Calculated properties

r2SCAN on r2SCAN+rVV10 geometries predicts that a surface Si atom (bonded to 4 N, and to O of the adsorbate; 1.6 Å below the adsorbate-free surface's top heavy atom) beside intact adsorbed MeOH on a-Si3N4 whose surface holds 4.3 F and 4.3 NH per nm² (adsorption density 0.86 nm⁻²) (remark: one small patch, and a learned potential made the glass; the surface is metastable, as it has a lower form) has a net Bader charge of the silicon atom in the ground state of 3.07 e and a Bader atomic charge q(Si) in the core-hole final state, hole charge counted of 2.92 e.